{"compound": "Al4PdSc5", "space_group": "P4/mmm, tetragonal", "method": "PET-OMat-S (machine-learned potential)", "bulk modulus B0 [GPa]": 81}
{"compound": "Ti2SrPbO6", "space_group": "P4/mmm, tetragonal", "system": "under an applied pressure of 6 GPa", "method": "PBEsol0", "calculated bandgap energy [eV]": 3.9, "experiment": "Pb0.5Sr0.5TiO3 (alloy): optical gap 3.55 eV (film)"}
{"compound": "α-NbO2", "space_group": "I41/a, tetragonal", "system": "+1% (001) biaxial strain", "method": "HSE", "calculated bandgap energy [eV]": 1.4, "experiment": "unstrained NbO2 (I41/a): band gap 0.88 eV"}
{"compound": "InAl2Fe3Co6", "space_group": "Immm, orthorhombic", "system": "-2.25% [100] uniaxial strain", "method": "HSE", "DOS near EF (about ±0.4 eV) [states/eV per atom]": 0.305, "spin polarisation in the vicinity of the Fermi level [%]": -21.02, "maximum atom-resolved spin moment [Bohr magnetons]": 3.207}
{"compound": "CoZrNbSi2", "space_group": "C2/m, monoclinic", "method": "PET-OMat-S (machine-learned potential)", "lowest zone-center optical phonon frequency (negative if imaginary) [cm^-1]": 126.3}
{"compound": "PbCd2S3", "space_group": "P-3m1, trigonal", "method": "MACE-MPA-0 (machine-learned potential)", "ΔEf [eV per atom]": -0.5}
{"compound": "hexagonal NiCsF3", "space_group": "P63/mmc, hexagonal", "system": "ferromagnetic", "method": "r²SCAN+rVV10", "magnetization M [μB/atom]": 0.4, "experiment": "NiCsF3 (phase not stated): saturation moment per atom 0.12 μB (4.2 K, not the form ordering near 2.7 K)"}
{"compound": "TiNb8", "space_group": "I4/mmm, tetragonal", "system": "-3.6% (100) biaxial strain", "method": "HSE", "average volume per atom [Å³ per atom]": 17}
{"compound": "Be3Pb3S2Se4", "space_group": "Cm, monoclinic", "system": "+1.5% [010] uniaxial strain, lateral dimensions fixed", "method": "HSE", "calculated bandgap energy [eV]": 1.7}
{"compound": "Al3GaAs4", "space_group": "R3m, rhombohedral", "system": "-3% (0001) biaxial strain", "method": "CHGNet 0.3.0 (machine-learned potential)", "E(ε) − E(0) [meV atom⁻¹]": 6.105, "avg. in-plane stress (+ = tension) [GPa]": -1.286}
{"compound": "CdAg2AuSc4", "space_group": "R-3m, rhombohedral", "method": "HSE", "ΔEf [eV per atom]": -0.5}
{"compound": "Ag6Pt", "space_group": "I4/mmm, tetragonal", "method": "EAM (force field)", "average volume per atom [Å³ per atom]": 17}
{"compound": "RhMnSrAs2", "space_group": "F222, orthorhombic", "method": "GGA-PBEsol", "ΔEf [eV per atom]": -0.7}
{"compound": "VO2", "space_group": "Fm-3m, cubic", "system": "same cell size and shape as WO2", "method": "WC", "DOS near EF (about ±0.2 eV) [states/eV per atom]": 0.835, "avg. Fermi velocity vF [10⁵ m/s]": 1.191, "spin polarisation in the vicinity of the Fermi level [%]": 99.98, "maximum atom-resolved spin moment [Bohr magnetons]": 1.050}
{"compound": "Sc4CPb2", "space_group": "I4/mmm", "method": "HSE", "calculated bandgap energy [eV]": 0.0}
{"compound": "Mg2Ta2O7", "space_group": "Fd-3m", "method": "GGA-PBEsol", "remark": "doubtful", "hole effective mass (harmonic mean over directions) [m₀]": 1.340}
{"compound": "Pb2GeO4", "space_group": "I4/mmm, tetragonal", "method": "mBJ", "hole effective mass (harmonic mean over directions) [m₀]": 0.894, "median energy of optical transitions [eV]": 7.000}
{"compound": "RuIr3O8", "space_group": "Immm, orthorhombic", "method": "r²SCAN", "lattice constant a [Å]": 6.297, "b lattice parameter [Å]": 6.342, "c-axis lattice parameter [Å]": 6.344, "theoretical density [g/cc]": 10.56, "mean nearest-neighbour (NN) spacing [Å]": 1.953}
{"compound": "Mn3Ir2PdNi6", "space_group": "Pmm2", "method": "HSE", "DOS near EF (about ±0.4 eV) [states/eV per atom]": 0.411, "spin polarisation in the vicinity of the Fermi level [%]": -4.98, "maximum atom-resolved spin moment [Bohr magnetons]": 4.186}
{"compound": "HgAg2GeTe4", "space_group": "Pmn21, orthorhombic", "method": "MACE-MPA-0 (machine-learned potential)", "average volume per atom [Å³ per atom]": 34}
{"compound": "ZrHf2Se4Te2", "space_group": "Cm, monoclinic", "system": "under an applied pressure of 6 GPa", "method": "r²SCAN+D3(BJ)", "lattice constant a [Å]": 19.30, "b lattice parameter [Å]": 3.706, "c-axis lattice parameter [Å]": 5.998, "theoretical density [g/cc]": 7.890, "mean nearest-neighbour (NN) spacing [Å]": 2.667, "distance from tellurium to the closest atom in its first coordination shell [Å]": 2.814}
{"compound": "Ti3Co5Al2", "space_group": "P4/mmm", "system": "+1.2% biaxial strain in the (001) plane", "method": "LDA+SOC", "DOS near EF (about ±0.2 eV) [states/eV per atom]": 0.994, "maximum atom-resolved spin moment [Bohr magnetons]": 0.003}
{"compound": "Cs2Te3", "space_group": "Cmc21", "system": "+2% uniaxial strain along [100], other dimensions held", "method": "GGA-PBEsol", "calculated bandgap energy [eV]": 0.5}
{"compound": "TaNa3S4", "space_group": "I-42m, tetragonal", "method": "HSE", "ΔEf [eV per atom]": -1.2}
{"compound": "Cr5MgSe8", "space_group": "F-43m, cubic", "method": "LDA", "magnetization M [μB/atom]": 1.1}
{"compound": "TaCo", "space_group": "Pm-3m", "system": "-3% biaxial strain in the (001) plane, other dimensions held", "method": "SOGGA", "remark": "not the ground state", "DOS near EF (about ±0.2 eV) [states/eV per atom]": 1.418, "avg. Fermi velocity vF [10⁵ m/s]": 3.760, "maximum atom-resolved spin moment [Bohr magnetons]": 0.000, "E(ε) − E(0) [meV atom⁻¹]": 27.98, "avg. in-plane stress (+ = tension) [GPa]": -11.48}
{"compound": "Co5Ni3", "space_group": "Cmmm", "system": "+2.25% uniaxial strain along [100], other dimensions held", "method": "MEAM (force field)", "E(ε) − E(0) [meV atom⁻¹]": 5.058, "uniaxial normal stress (compression negative) [GPa]": 6.403}
{"compound": "Fe6GaIn", "space_group": "P4/mmm", "method": "GGA-PBEsol", "ΔEf [eV per atom]": 0.0}
{"compound": "Ag2SrSe2", "space_group": "C2/c, monoclinic", "method": "PET-OMat-S (machine-learned potential)", "average volume per atom [Å³ per atom]": 26}
{"compound": "CrSb3Se6S2", "space_group": "C2/m, monoclinic", "method": "r²SCAN+rVV10", "ΔEf [eV per atom]": -0.4}
{"compound": "GeSe2", "space_group": "R-3m, rhombohedral", "system": "same cell size and shape as HfSe2", "method": "r²SCAN+D3(BJ)", "mean nearest-neighbour (NN) spacing [Å]": 2.606, "average distance from the Ge site to its 6 nearest neighbors [Å]": 2.606}
{"compound": "Al4GaCo5", "space_group": "P4/mmm, tetragonal", "method": "GGA-PBEsol", "remark": "without LO-TO splitting", "maximum zone-center phonon frequency (no LO-TO splitting) [cm^-1]": 414}